RPBE on r2SCAN geometries run on BN in No. 216, B knock-on, bonded to 4 N, 184-atom cell at 0 K, kicked along [0.34 0.92 -1], 49° from pointing at a bonded neighbour, on a line that passes 0.6 Å from the B atom 2.5 Å ahead, one trajectory after a recoil of 74 eV (remark: not checked against measurements) finished: stored defect energy after relaxation = 14.09 eV
harmonic transition-state theory on rev-vdW-DF2 run on reaction Ru(C2H5)Cp(CO)2* → Ru(C2H5)(CO)2* + (Cp)* on Ru(0001) precovered with 3.1 C2H5 per nm², 1.59 nm² cell (remark: this method missed its lab check on clean surfaces' barriers; the barrier may be too high, as the path starts above the reactants' lowest state; the path may rise further; any barrier to entering the layer is left out; only an estimate, as no saddle converged; may be too fast, as any rise to the separated fragments isn't counted) finished: log10 γ (reaction probability per gas-phase collision with the surface, no blocking by the layer, 300 °C) = 0.0
RPBE ΔSCF on r2SCAN+rVV10 geometries run on clean c-TaN(100) with a distorted structure, C atom (bonded to O and Co, and to Ta of the surface; one of 4 alike) of intact adsorbed dicobalt hexacarbonyl tert-butylacetylene, coverage 0.65 per nm² (remark: not checked against measurements; the thin slab distorts; the surface is metastable, as it has a lower form; a lower magnetic state wasn't used; partly dissociated, with a bond stretched by over 18%; the slab is probably too thin, so it may be 0.4 eV off) finished: core-level C 1s binding-energy shift (relative to C bonded to O and Co in gaseous CCTBA, a mean over 6 such atoms, after adding the adsorbate-free surface's work function) = -4.81 eV
LAK on r2SCAN geometries run on non-crystalline In–Ga–Zn oxide with [In]:[Ga]:[Zn] = 3:2:1, In atom (bonded to 6 O; 3.81 Å from the defect) at an O vacancy (charge 0; the missing O was bonded to 2 In and 1 Ga; nearest metals In at 1.7 Å, In at 1.9 Å, Ga at 2.6 Å, Ga at 3.1 Å and Ga at 3.4 Å) (remark: such values missed their lab check, which had only other elements; a learned potential made the glass) finished: ¹¹⁵In NMR quadrupolar coupling parameter C_Q = -160 MHz
harmonic transition-state theory on RPBE//rev-vdW-DF2 run on elementary step *Al(CH₃)₃ + *PtF₆ → *Al(CH₃)₃F + *PtF₅ on the Pt(111) surface (remark: a bond is so stretched that an adsorbate may be little more than its pieces; only an estimate, as no saddle converged) finished: common logarithm of the rate constant of the forward reaction in s⁻¹ per site, at 200 °C and unit coverages = 12.6, common logarithm of the rate constant of the forward reaction in s⁻¹ per site, at 300 °C and unit coverages = 12.6, common logarithm of the rate constant of the forward reaction in s⁻¹ per site, at 400 °C and unit coverages = 12.5, log10 of the backward rate constant in site⁻¹ s⁻¹ at 300 °C and unit coverages = 0.1
r2SCAN+rVV10 run on β-Si₃N₄(10-10) terminated by 4.5 NH₂ and 4.5 NH per nm², after substitution of 1.5 NH₂ per nm² by Br, 1.32 nm² cell finished: ΔE_vac vs. the unmodified surface (referenced to the potential deep in the slab) = 0.68 eV
HSE06 run on interstitial O near SiO₂ on Si-strained Si₀.₇₅Ge₀.₂₅(001), 2.4 Å into the amorphous SiO2 from interface 1, bonded to 2 Si at charge 0, bonded to 2 Si at charge -2, Fermi level at the VBM of Si0.75Ge0.25, against O2 molecules (remark: one site in one model; the defect moves or rebonds away from this site; its depth differs with its charge; not checked against measurements) finished: E_f (q = -1) = 1.46 eV
r2SCAN on HSE06 geometries run on HfZrO4 in Pc, Ga on Hf's site next to Si on Hf's site, polar orthorhombic phase, Hf and Zr in alternate (001) planes, charge 0, spin 1/2, about C1 symmetry, nucleus: Zr with 7 O at 2.04 to 2.33 Å, 3.45 Å from the atom with the most spin (remark: a lower, rearranged state exists; the sign means little, as η is near 1) finished: e²qQ/h (⁹¹Zr) = -30.5 MHz
LAK ΔSCF on r2SCAN geometries run on amorphous In-Zn oxide (In:Zn = 1:1), O atom (of a hydroxyl; neighbours In at 2.12 Å (which has 6 O), In at 2.18 Å (6 O); H at 1.007 Å; 1.01 Å from the defect) at interstitial H (charge -1; as a hydroxyl; nearest metals In at 2.5 Å, In at 2.7 Å, In at 2.8 Å, In at 2.8 Å and In at 3.1 Å) (remark: a learned potential made the glass; it may ionize in a larger cell; metals trap two of the electrons, and in HSE06 such forms are almost never as stable as charge +1; without the cell's charged background, about 0.2 eV higher per unit of positive charge) finished: O 1s XPS binding energy shift vs. the mean over O atoms in the defect-free film = 1.17 eV
LDA run on a parallel bilayer of MgCl2 on HfS2 in AbC BcA stacking, sites lettered from the bottom, anions in capitals, strained to a common lattice (remark: not checked against measurements) finished: vacuum-aligned VBM (upper-side vacuum) = -6.324 eV, conduction-band minimum (CBM) measured from the upper-surface vacuum level = -5.373 eV
rev-vdW-DF2//r2SCAN+rVV10 run on a-Ta₂O₅ with 4.7 OH/nm², reaction O-Zr(C5H5)(NMe2)2* + H2O → O-Zr(C5H5)(NMe2)(OH)* + HNMe2 (co-reactant's ligand exchange; following O-H* + ZrCp(NMe2)3 → O-Zr(C5H5)(NMe2)2* + HNMe2; the grafted Zr is bonded to one O of the surface; one surface proton has also moved), 1.27 nm² cell (remark: r2SCAN+rVV10 missed its lab check on barriers; a barrierless path may exist; a lower path may exist; one patch of a glass that a learned potential made; other bonds change too; the starting surface has a lower form) finished: reverse barrier from the adsorbed products = 1.68 eV, max(Ej − Ei) over all states i and later states j of the reaction path, including the desorbed state = 0.65 eV
r2SCAN with HSE06 band edges run on Ga₃AlP₄ in No. 215, substitutional La on the Al site, an ordered alloy, in the growth that favours it most, with chemical potentials relative to the elements of -2.62 eV for La and -0.49 eV for Al (remark: not converged with the cell's size; not checked against measurements) finished: defect formation energy at the valence band maximum (q = +1) = 2.97 eV, defect formation energy at the valence band maximum (q = 0) = 3.17 eV, formation energy ΔEf with the Fermi level at the center of the bandgap = 3.17 eV
PBEsol run on α-cristobalite SiO2(101) with 4.9 single silanols per nm², band of the O-H stretch of OH bonded to Hf and Si (one mode per cell) at the reacting site before the step Hf-O-H* + GaMe3 → Hf-O-GaMe2* + CH4 (earlier: HfCl4 binds at O-H and loses Cl as HCl, then H2O replaces the grafted group's Cl with OH, releasing HCl (three times)), 1.6 nm² cell (remark: such values missed their lab check in r2SCAN+rVV10) finished: harmonic frequency = 3541 cm⁻¹
r2SCAN run on amorphous In-Ga-Zn oxide (In:Ga:Zn = 1:2:1), O atom (bonded to 1 In, 1 Ga and 1 Zn; 1.64 Å from the defect) at an O vacancy holding two H (charge +2; as one H on metal and a hydroxyl; the missing O was bonded to 1 In, 1 Ga and 1 Zn; nearest metals Zn at 1.9 Å, Ga at 2.1 Å, In at 2.9 Å, Ga at 3.3 Å and Ga at 3.3 Å) (remark: such values missed their lab check; a learned potential made the glass) finished: NQCC C_Q for ¹⁷O = -4.14 MHz, asymmetry parameter η of the electric field gradient tensor = 0.61
r2SCAN+rVV10 run on bare GaAs(110), etch step (*AsH)(*F)GaF2 → the surface without it + GaF3(g) (GaF3 leaving; once the site has reacted with 3 HF), 1.35 nm² cell (remark: not checked against measurements) finished: ΔEr (final state: separated products) = 2.01 eV, energy required to desorb the volatile reaction product = 1.97 eV
r2SCAN run on a-In-Zn-O (cation ratio In:Zn = 1:2), In atom (bonded to 5 O; 3.58 Å from the defect) at an O vacancy holding one H (charge -1; as H on metal; the missing O was bonded to 2 In and 2 Zn; nearest metals In at 1.9 Å, Zn at 2.1 Å, Zn at 2.1 Å, In at 2.2 Å and Zn at 3.5 Å) (remark: such values missed their lab check, which had only other elements; a learned potential made the glass; it may ionize in a larger cell; metals trap two of the electrons, and in HSE06 such forms are almost never as stable as charge +1; the sign means little, as η is near 1) finished: ¹¹⁵In NMR quadrupolar coupling parameter C_Q = 173 MHz, asymmetry parameter η of the electric field gradient tensor = 0.94
r2SCAN ΔSCF on r2SCAN+rVV10 geometries run on hydroxylated m-ZrO₂(-111) at a bridging OH coverage of 4.5 nm⁻², O atom (bonded to C, and to Zr of the surface) of intact adsorbed benzaldehyde, coverage 0.75 per nm² (remark: not checked against measurements; a bond of the surface opens) finished: core-level O 1s binding-energy shift (relative to O bonded to C in gaseous benzaldehyde) = -1.96 eV, initial-state part of the O 1s shift (relative to O bonded to C in gaseous benzaldehyde) = -0.79 eV, final-state (screening) part of the O 1s shift (relative to O bonded to C in gaseous benzaldehyde) = -1.17 eV
rev-vdW-DF2 run on (0001) face of 4H-SiC with each surface silicon capped by a single OH group, band of the O-H stretch of hydrogen-bonded OH bonded to Si (9 modes per cell) at the reacting site before the step O-H* + MoO2Cl2 → O-MoO2Cl* + HCl, 1.0 nm² cell (remark: an idealized termination) finished: average length of the stretching bonds = 0.983 angstrom
r2SCAN run on ferroelectric LiNbO3 in R3c, Er on Nb's site finished: nearest-neighbour Er–O distance, charge state 0 = 2.12 angstrom, off-center distance of the Er dopant, charge state 0 = 0.10 angstrom, nearest-neighbour Er–O distance, charge state -2 = 2.13 angstrom, off-center distance of the Er dopant, charge state -2 = 0.03 angstrom
HSE06 at r2SCAN's lattice run on monoclinic Ga₂O₃, pair made of an O interstitial and substitutional Si on the Ga site, charge -1, at a 4-fold site of Ga, C1 symmetry, local vibrational mode: the 2nd highest of 3 (remark: its lab check passed, but had no case like this; the structure may be metastable in r2SCAN) finished: harmonic vibrational frequency = 871 cm⁻¹
r2SCAN+rVV10 run on bare (-111) surface of monoclinic HfO₂, F atom (in F4Ta; bonded to Ta, and to Hf of the surface; F-Ta 2.13 Å, F-surface Hf 2.08 Å) of reacted TaF5 (split into F4Ta (on Hf and O) and F (on Hf)), coverage 0.76 per nm² (remark: other products may be lower) finished: height along the surface normal, measured from the adsorbate-free slab's topmost heavy atom = 1.1 angstrom
B3LYP-D4/C-PCM with no outer waters run on [Sn(C₂H₃N₃)₂(H₂O)₃]2+ cation in aqueous media, roughly square pyramidal, singlet, ligand bound by 2 ring N, protonated at ring N ×2; ligand, in any protonation state: 1,2,4-triazole finished: highest vibrational wavenumber in the harmonic approximation = 3838 cm⁻¹
DD-RSH-CAM run on Pb2ZrTiO6 in R3m, Ag on Ti's site (remark: less sure for a partly filled d or f shell) finished: (-2/-1) charge transition level above the VBM = 1.14 eV, (-2/-1) charge transition level below the CBM = 3.27 eV, (-3/-2) charge transition level above the VBM = 1.42 eV, (-3/-2) charge transition level below the CBM = 3.00 eV
PBEsol on rescaled r2SCAN geometries run on MoSi2 in I4/mmm, free-standing 1.13 nm thick (110) film, 5 atomic layers, with 5.6 Cl atoms/nm² adsorbed in an ordered layer on the top face finished: electronic density of states D(EF) per atom of the conducting material = 0.433 states/(eV atom)
TASK run on N vacancy near the interface of SiO2 on Si3N4 (model 2), 0.0 Å into the amorphous Si3N4 from interface 1 (remark: one site in one model; a metastable level in HSE06; the glass itself may hold the carrier; the defect moves or rebonds away from this site; includes a wider rearrangement of the stack; its rebonding leaves an atom further out short of a bond; an unsure charge correction; the same calculation in HSE06 missed its lab check) finished: (+3/+2) charge transition level above the a-Si₃N₄ VBM = 0.43 eV
r2SCAN+rVV10 run on bare Mo(110), band of the antisymmetric C-H stretch of CH3 bonded to three Mo (the higher in wavenumber of 2 such; one mode per cell) at the reacting site before the step Me* + H* → CH4 (earlier: CH4 dissociates at a bond to H), 1.1 nm² cell finished: average length of the stretching bonds = 1.111 angstrom, axial component of the bond's Cartesian interatomic force constant = 26.0 eV/Å²
r2SCAN run on 2H-MoS₂ in No. 194, pair made of substitutional Cl on the S site and substitutional C on the S site, 2H polytype, at the measured lattice, charge +1, C3v symmetry, atom: the defect's C, with 3 Mo as neighbours finished: on-site force constant along the stiffest axis (all other atoms fixed) = 16.4 eV/Å², on-site IFC (intermediate axis, other atoms fixed) = 16.1 eV/Å², on-site IFC (softest axis, other atoms fixed) = 15.4 eV/Å²
PBEsol ΔSCF on r2SCAN+rVV10 geometries run on clean (0001) surface of hexagonal La₂O₃, C atom (in C2H5S; bonded to 3 H and C) of reacted EtSH (split into C2H5S (on La) and H (on O)), coverage 0.83 per nm² (remark: not checked against measurements; other products may be lower; a little less sure, as it converged slowly) finished: C 1s core-level shift vs. C bonded to 3 H and C in gaseous EtSH = -1.47 eV
r2SCAN with HSE06 band edges run on ScAl₇N₈ in No. 8, substitutional Pd on the Al site, an ordered alloy, on the 2a site with 4 N neighbours at a mean 1.91 Å (remark: less sure for a partly filled d or f shell; the host's gap may be too narrow) finished: (+1/+2) charge transition level above the VBM = 0.83 eV, (+1/+2) charge transition level below the CBM = 4.51 eV, (0/+1) charge transition level above the VBM = 1.58 eV, (0/+1) charge transition level below the CBM = 3.76 eV, (-1/0) charge transition level above the VBM = 2.41 eV, (-1/0) charge transition level below the CBM = 2.93 eV
optB88-vdW on rev-vdW-DF2 geometries run on pristine m-WO₃(001), ordered monolayer of the carboxylic acid C12H22O2 (R-COOH → RCOO* + H*, R = undec-10-enyl, H* on a surface anion), 3.69 molecules per nm², 2 per cell (remark: not checked against measurements; protons moved, so the layer isn't quite the equation's product) finished: SAM formation energy per molecule vs the unfunctionalized surface and gas-phase precursor (negative if exothermic) = -2.54 eV
HSE06 on r2SCAN geometries run on amorphous In-Ga-Zn oxide (In:Ga:Zn = 2:1:3), O atom (bonded to 3 In and 1 Zn at 1.87 to 2.23 Å), defect-free, quenched sample 5 (remark: such values missed their lab check; a learned potential made the glass) finished: NQCC C_Q for ¹⁷O = 2.34 MHz
HSE06 on r2SCAN geometries run on non-crystalline In–Ga–Zn oxide with [In]:[Ga]:[Zn] = 1:4:1, Ga atom (bonded to 4 O; 3.58 Å from the defect) at an O vacancy holding one H (charge +1; as H on metal; the missing O was bonded to 3 Ga; nearest metals Ga at 1.7 Å, Ga at 1.9 Å, Ga at 2.4 Å, Ga at 3.6 Å and Ga at 3.8 Å) (remark: such values missed their lab check; a learned potential made the glass) finished: C_Q(⁷¹Ga) = -24.0 MHz